Computed values

Within HSE06, as a correction to r²SCAN, N3ScY2(10-12) (P-3m1, No. 164) is found to have a HSE06 electron affinity of 2.79 eV and an IP (HSE06, most stable facet) of 3.76 eV.
The (001) surface of Ruddlesden-Popper Ba2SnO4 (I4/mmm) was studied in HSE06, as a correction to r²SCAN, where its HSE06 electron affinity equals 0.35 eV and its HSE06 ionisation potential (IP) equals 4.72 eV.
Within HSE06, as a correction to r²SCAN, the (110) surface of LiSi2N3 (Cmc21) is found to have a HSE06 electron affinity of -0.20 eV and an IP (HSE06, most stable facet) of 6.31 eV.
Within HSE06, as a correction to r²SCAN, the (31-2) surface of Dy3BiO3 (C2/m) (remark: 4f levels left out) is found to have a HSE06 electron affinity of 2.70 eV and an IP (HSE06, most stable facet) of 3.38 eV.
HO3PTl(1 0 0) (P21/c, No. 14) was studied in HSE06, as a correction to r²SCAN, where its HSE06 electron affinity equals 1.66 eV and its HSE06 ionisation potential (IP) equals 6.18 eV.
Within HSE06, as a correction to r²SCAN, ordered CuIn0.5Al0.5SeS(1 0 0) (P1, No. 1) is found to have a HSE06 electron affinity of 4.18 eV and an IP (HSE06, most stable facet) of 5.95 eV.
The (010) surface of GdNbO4 (C2/c) was studied in HSE06, as a correction to r²SCAN, where its HSE06 electron affinity equals 3.06 eV and its HSE06 ionisation potential (IP) equals 8.31 eV.
Within HSE06, as a correction to r²SCAN, GaNaSe2(0 1 0) (Pna21, No. 33) is found to have a HSE06 electron affinity of 3.20 eV and an IP (HSE06, most stable facet) of 6.12 eV.
The (100) surface of PrScO3 (Pnma) was studied in HSE06, as a correction to r²SCAN (remark: 4f levels left out), where its HSE06 electron affinity equals 0.94 eV and its HSE06 ionisation potential (IP) equals 7.05 eV.
Within HSE06, as a correction to r²SCAN, the (001) surface of Zr3SiO8 (I-42m) (remark: about 0.4 eV less on a face of like energy) is found to have a HSE06 electron affinity of 3.04 eV and a HSE06 ionisation potential (IP) of 8.70 eV.
Within HSE06, as a correction to r²SCAN, spinel Ga2O4Zn(1 0 0) (Fd-3m, No. 227) is found to have a HSE06 electron affinity of 3.17 eV and a HSE06 ionisation potential (IP) of 7.57 eV.
Within HSE06, as a correction to r²SCAN, chalcopyrite AlCuTe2(1 1 0) is found to have a HSE06 electron affinity of 3.25 eV and an IP (HSE06, most stable facet) of 5.47 eV.
The (100) surface of Cu2ZnSiSe2S2 (C2) was studied in HSE06, as a correction to r²SCAN+rVV10, where its HSE06 electron affinity equals 3.14 eV.
CaLi2O2(10-11) (P-3m1, No. 164) was studied in HSE06, as a correction to r²SCAN (remark: about 0.3 eV less on a face of like energy), where its HSE06 electron affinity equals -1.45 eV and its IP (HSE06, most stable facet) equals 4.94 eV.
The (110) surface of Cu2In2TeS3 (C2) was studied in HSE06, as a correction to r²SCAN (remark: from the mean of two faces 0.5 eV apart), where its HSE06 electron affinity equals 4.50 eV and its IP (HSE06, most stable facet) equals 5.66 eV.
Within HSE06, as a correction to r²SCAN, BaLa2O5Zn(1 1 2) (I4/mcm, No. 140) (remark: about 1.0 eV less on a face of like energy) is found to have a HSE06 electron affinity of 0.83 eV and an IP (HSE06, most stable facet) of 5.49 eV.
In experiments on HfO2 (phase not stated), the electron affinity is 2.7 eV. ferroelectric orthorhombic HfO2(2 1 0) was studied in HSE06, as a correction to r²SCAN (remark: about 0.8 eV more on a face of like energy), where its HSE06 electron affinity equals 1.65 eV and its HSE06 ionisation potential (IP) equals 7.74 eV.
Within HSE06, as a correction to r²SCAN, I2MgO6(1 0 0) (P21, No. 4) (remark: a learned potential puts a cut that couldn't be used 0.09 J/m² lower) is found to have a HSE06 electron affinity of 3.37 eV and an IP (HSE06, most stable facet) of 8.50 eV.
In4O9Sc2(01-12) (P-3c1, No. 165) was studied in HSE06, as a correction to r²SCAN, where its HSE06 electron affinity equals 2.82 eV and its IP (HSE06, most stable facet) equals 6.88 eV.
GaGd3O6(1 1 0) (Cmc21, No. 36) was studied in HSE06, as a correction to r²SCAN, where its HSE06 electron affinity equals 0.83 eV and its HSE06 ionisation potential (IP) equals 6.11 eV.
Within HSE06, as a correction to r²SCAN, the (0001) surface of SrZrTeO6 (P312) is found to have a HSE06 electron affinity of 1.64 eV and a HSE06 ionisation potential (IP) of 6.22 eV.
Cu2GeMgTe4(0 0 1) (I-42m, No. 121) was studied in HSE06, as a correction to r²SCAN, where its HSE06 electron affinity equals 4.13 eV and its IP (HSE06, most stable facet) equals 5.11 eV.
Within HSE06, as a correction to r²SCAN, monoclinic InO4V(1 1 0) (C2/m, No. 12) is found to have a HSE06 electron affinity of 3.17 eV and a HSE06 ionisation potential (IP) of 7.85 eV.
Within HSE06, as a correction to r²SCAN, Lu2O5Si(1 0 0) (C2/c, No. 15) is found to have a HSE06 electron affinity of 1.15 eV and a HSE06 ionisation potential (IP) of 7.23 eV.